DFT results

densified amorphous SiO2, one HF molecule, at one cell's bottleneck, in a ring of 6 Si and 6 O atoms, centred 1.8 Å from the nearest atom of the undisturbed glass, closest contact H to O 1.38 Å
functional: transition-state theory on r2SCAN+rVV10
remark: not checked against measurements; the glass is a bond-switching model; uncertain by an order of magnitude or more; a real film may be far more permeable
log10 of the permeability in mol/(m s Pa) (that cell's, dilute gas, 200 °C): -27.1
log10 of the permeability in mol/(m s Pa) (that cell's, dilute gas, 400 °C): -23.7
log10 of the permeability in mol/(m s Pa) (that cell's, dilute gas, 900 °C): -20.2

a-SiCN:H with 39 at.% H (modeled as Si₃₆N₂₂C₂₈H₅₄), one N2 molecule, one cell's permeation bottleneck, inside a 13 Si/10 C/3 N ring, center 1.78 Å from the nearest original glass atom position, tightest contact 2.28 Å from N to H
functional: transition-state theory on r2SCAN+rVV10
remark: not checked against measurements; the glass is a bond-switching model; uncertain by an order of magnitude or more; a real film may be far more permeable
log10 of the permeability in mol/(m s Pa) (that cell's, dilute gas, 25 °C): -23.9
log10 of the permeability in mol/(m s Pa) (that cell's, dilute gas, 200 °C): -20.5
log10 of the permeability in mol/(m s Pa) (that cell's, dilute gas, 400 °C): -18.7

organosilicate glass (SiCOH) with two methyl groups to three Si (modelled as Si27C18O45H54), one triplet O2 molecule, at one cell's bottleneck, centred 1.9 Å from the nearest atom of the undisturbed glass, closest contact O to H 2.31 Å
functional: transition-state theory on r2SCAN+rVV10
remark: not checked against measurements; the glass is a bond-switching model; the search can miss sites where the gas takes an electron or reacts; the gas only turns or shifts at the saddle; the top is approximate, as no saddle converged; uncertain by an order of magnitude or more; a real film may be far more permeable
log10 of the permeability in mol/(m s Pa) (that cell's, dilute gas, 25 °C): -16.3
log10 of the permeability in mol/(m s Pa) (that cell's, dilute gas, 200 °C): -15.6
log10 of the permeability in mol/(m s Pa) (that cell's, dilute gas, 400 °C): -15.1